Formula, Space group, Functional, Remark, Energy relative to the I4/mcm structure [meV/atom]
CoSi2, Pnnm, revTPSS, doubtful: it includes the strain energy of another functional's geometry, 208.3
Ca2Ag, Pnma, BLYP, doubtful: it includes the strain energy of another functional's geometry, 34.17